DFT results

r²SCAN gives BiSI in No. 216 a clamped-ion permittivity ε_∞ computed with the r2SCAN functional of 6.48.
r²SCAN gives Cu2Ba3S2F4 in No. 69 a clamped-ion permittivity ε_∞ computed with the r2SCAN functional of 3.90.
r²SCAN predicts that AgAlTe2 in I-42d has a clamped-ion permittivity ε_∞ computed with the r2SCAN functional of 7.63.
r²SCAN gives PbSr2O4 in No. 55 a clamped-ion permittivity ε_∞ computed with the r2SCAN functional of 4.25.
r²SCAN gives cadmium thiogallate (Ga2CdS4) a clamped-ion permittivity ε_∞ computed with the r2SCAN functional of 5.36. Experimentally, it has an electronic permittivity of 6.2 (along c, 300 K).
r²SCAN predicts that MgSiF6 in No. 225 has a clamped-ion permittivity ε_∞ computed with the r2SCAN functional of 1.81.
r²SCAN predicts that TlSbTeSe in No. 6 has a clamped-ion permittivity ε_∞ computed with the r2SCAN functional of 25.99.
r²SCAN predicts that CuSr2O2I in No. 166 has a clamped-ion permittivity ε_∞ computed with the r2SCAN functional of 3.90.
r²SCAN predicts that sulvanite-type TaCu3Te4 has a clamped-ion permittivity ε_∞ computed with the r2SCAN functional of 8.86.
r²SCAN gives gamma-In2Se3 in No. 169 a clamped-ion permittivity ε_∞ computed with the r2SCAN functional of 6.56. In experiments on In2Se3 (phase not stated), the electronic permittivity is 9.53.
r²SCAN gives Cd2CaAsP in No. 156 a clamped-ion permittivity ε_∞ computed with the r2SCAN functional of 10.57.
r²SCAN gives BiLaBa2O6 in No. 148 a clamped-ion permittivity ε_∞ computed with the r2SCAN functional of 4.41.